{"compound": "C5H6N4O4", "space_group": "P21/c, no. 14", "method": "r²SCAN+rVV10", "ΔE_hull [meV per atom]": 575, "cohesive energy per atom [eV per atom]": 4.46, "mass per unit volume [g/cm3]": 1.71}
{"compound": "C10H18N8O14U", "space_group": "P-1, no. 2", "method": "r²SCAN+rVV10", "shear modulus μ [GPa]": 5.0, "Young modulus [GPa]": 13.5, "transverse contraction ratio": 0.34, "mass per unit volume [g/cm3]": 2.32, "bulk modulus B [GPa]": 13.8, "elastic anisotropy index Aᵁ": 1.7}